Computed values

Within PET-OMat-S (machine-learned potential), rhombohedral Au2InSnSb2 (#160) is found to have a polycrystalline shear modulus in the Voigt-Reuss-Hill approximation of 3.79 GPa, a polycrystalline Young's modulus (Hill) of 11.15 GPa, a C11 of 71.20 GPa, a C12 of 61.42 GPa, a C13 of 63.58 GPa and a C33 of 63.42 GPa.
rhombohedral In2Al2AsSb3 (#160) was studied in MACE-MPA-0 (machine-learned potential), where its V/N equals 31.0 Å³/atom.
Within SOGGA, CdHgZn2S4 (P-42m) is found to have a heat of formation of -0.56 eV atom⁻¹.
Within WC, rhombohedral barium carbodiimide (#166) (biaxially strained by +1% in the (0001) plane) is found to have a calculated energy gap of 2.91 eV.
trigonal Pb3Ga3Ge2SbO14 (#150) was studied in HSE06 hybrid DFT, where its calculated energy gap equals 3.89 eV.
Within DFT (PBEsol), tetragonal ScRhGa5 (#123) (remark: without LO-TO splitting) is found to have an ω_max(Γ) of 266 cm^-1.
Within HSE06 hybrid DFT, YC8 (P6/mmm) is found to have a density of states within about 0.2 eV of the Fermi energy of 0.148 states/eV per atom.
Lu2Zr2Ag (I4/mmm) was studied in SevenNet-0 (machine-learned potential) (remark: doubtful: it relaxed to a cell whose proportions differ from the given one's by over 8%; without LO-TO splitting), where its ω_max(Γ) equals 131 cm^-1.